WCl3⁺ + O + 2e⁻ channel in electron ionization of gaseous WOCl3
functional: PBE0-D3(BJ)//ωB97X-D3(BJ)
remark: not checked against measurements; a ground state's spin is unsure
0 K thermochemical threshold energy: 15.06 eV

gas-phase dissociative electron attachment e⁻ + NMe2Pr → CH2NMe2 + C2H5⁻, parent molecule: N,N-dimethylpropylamine
functional: CCSD(T)//ωB97X-D3(BJ)
remark: not checked against measurements
0 K thermochemical threshold energy: 3.62 eV

gas-phase dissociative ionization e⁻ + PhCN → C7H4N (SMILES N#Cc1[c]cccc1) + H⁺ + 2 e⁻, parent molecule: benzonitrile
functional: ωB97M-V//ωB97X-D3(BJ)
0 K thermochemical threshold energy: 18.33 eV

reaction GeCl2(NH3)(g) + e⁻ → GeCl2(g) + NH3⁺(g) + 2e⁻
functional: r2SCAN-D4//ωB97X-D3(BJ)
remark: not checked against measurements
0 K thermochemical threshold energy: 10.82 eV